DFT-PBEsol predicts that Si substituting for Ge in Na2BeGeSe4 (I-4) (1 in 4) has an energy of substitution of -0.6 eV. SevenNet-0 (machine-learned potential) gives a Sc atom occupying an Y lattice site (next to 2 Ir and 4 Te) in Y₄IrTe₃ (Cmmm, #65) (sublattice concentration 1/16) an energy of substitution of 0.3 eV. DFT-PBEsol gives B substituting for Si (site 3 of 4) in HfSi2C3 (P3m1) (1 in 16) an energy of substitution of 3.1 eV. r2SCAN+rVV10 predicts that a Fe atom occupying a Ni lattice site in PtNiCu₃ (C2, #5) (sublattice concentration 1/7) (remark: doubtful: it includes the strain energy of another functional's geometry) has an energy of substitution of 0.0 eV. SCAN+rVV10 predicts that a Cl atom occupying a C lattice site in TaMo₃C₂N₂ (P-6m2, #187) (sublattice concentration 1/8) (remark: doubtful: it includes the strain energy of another functional's geometry) has an energy of substitution of 1.9 eV. DFT-PBEsol predicts that a Mg atom occupying a Ca lattice site in CaWO₄ (calcium tungstate) (C2/c, #15) (sublattice concentration 1/4) (remark: doubtful: it relaxed to a cell whose proportions differ from the given one's by over 8%) has an energy of substitution of 2.1 eV. DFT (LDA) predicts that an Al atom occupying a S lattice site in 2H-gallium(II) sulfide (sublattice concentration 1/16) (remark: doubtful: it includes the strain energy of another functional's geometry) has an energy of substitution of 3.7 eV. DFT-HSE06 gives a Sb atom occupying a vanadium lattice site in corundum-type vanadium sesquioxide (R-3c, #167) (sublattice concentration 1/16) (remark: doubtful: it includes the strain energy of another functional's geometry) an energy of substitution of 6.1 eV. DFT (LDA) gives a Mg atom occupying a Co lattice site in C15 TiCo₂ (Fd-3m, #227) (sublattice concentration 1/16) (remark: doubtful: it includes the strain energy of another functional's geometry) an energy of substitution of 1.8 eV. DFT-PBEsol gives a vanadium atom occupying a Cd lattice site in B1 cadmium oxide (sublattice concentration 1/16) an energy of substitution of -1.7 eV. MS1 predicts that a Sn atom occupying a Sb lattice site (site 2 of 2) in ordered In₀.₇₅Ga₀.₂₅P₀.₅Sb₀.₅ (P1, #1) (sublattice concentration 1/8) (remark: doubtful: it includes the strain energy of another functional's geometry) has an energy of substitution of 0.7 eV. r2SCAN+rVV10 predicts that a Sc atom occupying a Ni lattice site in L12 Ni₃Ge (Pm-3m, #221) (sublattice concentration 1/24) (remark: doubtful: it includes the strain energy of another functional's geometry) has an energy of substitution of -0.1 eV. SOGGA predicts that a Mg atom occupying a Li lattice site in Li₂TlBiCl₆ (R-3, #148) (sublattice concentration 1/6) (remark: doubtful: it includes the strain energy of another functional's geometry) has an energy of substitution of 1.0 eV. DFT-r2SCAN gives an As atom occupying a Te lattice site (next to 3 Mg and 1 Zn) in MgZn₂SeTe₂ (P3m1, #156) (sublattice concentration 1/18) an energy of substitution of 1.6 eV. N12 gives an Al atom occupying a Cd lattice site (site 2 of 2) in Ba₂Cd₂As₃ (C2/m, #12) (sublattice concentration 1/12) (remark: doubtful: it includes the strain energy of another functional's geometry) an energy of substitution of 0.2 eV. DFT-HSE06 predicts that a Be atom occupying a Si lattice site in TaSi₂ (tantalum disilicide) (P3₁12, #151) (sublattice concentration 1/18) has an energy of substitution of 0.5 eV. DFT-r2SCAN predicts that an Ag atom occupying an Au lattice site (next to 5 Au, 4 Sc and 1 V) in ScVAu₄ (P4/mmm, #123) (sublattice concentration 1/16) has an energy of substitution of 0.7 eV. MACE-MPA-0 (machine-learned potential) predicts that a P atom occupying a C lattice site (site 1 of 6) in TiHf₄NbC₆ (P3m1, #156) (sublattice concentration 1/24) has an energy of substitution of 1.1 eV. SOGGA predicts that an I atom occupying a Te lattice site in InTe (indium monotelluride) (Fm-3m, #225) (sublattice concentration 1/16) (remark: doubtful) has an energy of substitution of 0.1 eV. PET-OMAD-S (machine-learned potential) gives a Ga atom occupying an Au lattice site in Hf₄AuGeN₂ (P-6m2, #187) (sublattice concentration 1/4) an energy of substitution of 0.1 eV. DFT-r2SCAN predicts that a Hg atom occupying an Al lattice site (next to 1 Al and 4 Au) in Ba₂Au₂Al₆Si₃ (I4mm, #107) (sublattice concentration 1/12) has an energy of substitution of 0.9 eV. DFT-PBEsol predicts that Mn substituting for Si in Ni3Si (Pm-3m) (1 in 8) has an energy of substitution of 2.1 eV. DFT-r2SCAN predicts that a Pb atom occupying a Sb lattice site in BaSbAs₂ (C2/m, #12) (sublattice concentration 1/8) has an energy of substitution of 0.3 eV. LAK gives a Br atom occupying a S lattice site (site 1 of 2) in ordered PbS₀.₄Se₀.₂Te₀.₄ (C2, #5) (sublattice concentration 1/6) (remark: doubtful: it includes the strain energy of another functional's geometry) an energy of substitution of 0.0 eV. DFT-PBEsol gives a Zn atom occupying an In lattice site in AgCuInGaSe₄ (I-4, #82) (sublattice concentration 1/4) an energy of substitution of 0.2 eV. DFT-PBEsol predicts that a Cd atom occupying a Zn lattice site (next to 6 Ag and 4 Zn) in SrAg₇Zn₅ (C2, #5) (sublattice concentration 1/10) has an energy of substitution of 0.1 eV. DFT-r2SCAN gives a Ce atom occupying a La lattice site in Mg₂LaNbN₄ (Pmn2₁, #31) (sublattice concentration 1/4) an energy of substitution of 0.1 eV. DFT-PBEsol gives Sn substituting for Si in Mg2Si (Fm-3m) (1 in 16) an energy of substitution of 0.0 eV. vdW-DF3-opt2 predicts that Cd substituting for Ag in PtPd9Ag2 (P4/mmm) (1 in 4) (remark: doubtful: it includes the strain energy of another functional's geometry) has an energy of substitution of -1.0 eV. PET-MAD-S 1.6 (machine-learned potential) gives a Nb atom occupying a Cu lattice site in orthorhombic SrCuO₂ (sublattice concentration 1/8) an energy of substitution of -3.8 eV. MS1 predicts that a Ca atom occupying a Mg lattice site in NaCl-type magnesium selenide (sublattice concentration 1/27) (remark: doubtful: it includes the strain energy of another functional's geometry) has an energy of substitution of -1.4 eV. PET-OMat-S+D3(BJ) (machine-learned potential) predicts that a Ta atom occupying a Zr lattice site in ZrPdSi (Pnma, #62) (sublattice concentration 1/8) has an energy of substitution of 1.1 eV.